Within r²SCAN, alpha-nickel(II) sulfide in P63/mmc (+2% uniaxial strain along [1-100]) (remark: doubtful) is found to have a mean Fermi velocity of 3.350 10⁵ m/s.
Within PBEsol, Co2Mo in Fd-3m (remark: without LO-TO splitting) is found to have a top optical phonon of 416 cm-1.